According to PBE0, AlGaLaO6Sc in R3 (remark: doubtful: it includes the strain energy of another functional's geometry) has an energy of mixing from LaAl2GaO6 and LaSc2GaO6 in the R3 structure of -39.15 meV/atom.